Calculations on a (11-20) thin film of MgCdS2 (~8 Å thick ({110} of the parent cubic lattice)) with WC yield a conduction band minimum below the vacuum level of 3.92 eV. With GGA-PBEsol, we obtain for a (001)-oriented surface of MgSiO3 perovskite (9.5 Å thick film) a conduction band minimum below the vacuum level of 3.14 eV. Calculations on a two-dimensional crystal of InGaTe2 with MS2 (remark: doubtful) yield a conduction band minimum below the vacuum level of 4.01 eV. With DFT-LDA, we obtain for a (11-20)-oriented surface of BaSrPI (R3m) (9.2 Å thick film) a conduction band minimum below the vacuum level of 2.30 eV. With r²SCAN, we obtain for Bi_{Pb} in a sheet of PbFI (biaxially strained in plane by +1.5%, doped at 1 in 8) (remark: doubtful) a conduction band minimum below the vacuum level of 4.30 eV. With r²SCAN, we obtain for the (11-20) surface of Pb5S3Se2 (R-3m) (8.5 Å film) a conduction band minimum below the vacuum level of 3.24 eV. Calculations on a (110)-oriented surface of cubic diamond (C) (H-terminated 10.1 Å slab) with GGA-PBE yield a conduction band minimum below the vacuum level of 1.01 eV. With GGA-PBEsol, we obtain for a (11-20)-oriented surface of Al2CTe (R3m) (9.2 Å thick film) a conduction band minimum below the vacuum level of 4.04 eV. Calculations on a (11-20)-oriented surface of GaAlN2 (R3m) (4.7 Å thick film) with r²SCAN yield a conduction band minimum below the vacuum level of 3.74 eV. With r²SCAN, we obtain for a (010)-oriented surface of monoclinic ZrO2 (P21/c) (10.5 Å thick film) a conduction band minimum below the vacuum level of 1.24 eV. Measurements on ZrO2 (phase not stated) find an electron affinity of 2.4 eV. With RPBE, we obtain for a (0001)-oriented surface of β-Sn3N4 (P63/m) (8.6 Å thick film) a conduction band minimum below the vacuum level of 5.28 eV. With HSE, we obtain for a (110)-oriented surface of half-Heusler LuNiSb (4.4 Å thick film) a conduction band minimum below the vacuum level of 2.97 eV.